Simulation summary

## otherwise Cl-terminated Si(001)-(2×1), reaction AlCl3(g) → AlCl2* + Cl* (dissociative adsorption) at the two atoms of one dimer (bare Si and bare Si), 2.36 nm² supercell
HSE06-D3(BJ)//r2SCAN+rVV10 results
remark: r2SCAN+rVV10 missed its lab check on barriers
E(TS) − E(adsorbed reactants): 0.11 eV
ΔE‡ relative to separated reactants: -2.04 eV
activation energy of the backward reaction: 0.11 eV

## low-cristobalite SiO₂(101) carrying 4.9 single silanol (≡Si–OH) sites per nm², etch step (*CH2)SiF2(CH3) + H2O(g) → *CH3 + SiF2(CH3)(OH)(g) (H2O breaking the last Si-C back bond), 1.63 nm² surface cell
rev-vdW-DF2//r2SCAN+rVV10 results
remark: r2SCAN+rVV10 missed its lab check on barriers
E(TS) − E(adsorbed reactants): 2.16 eV
E(TS) − E(separated reactants): 1.53 eV
transition-state energy relative to the adsorbed products: 2.57 eV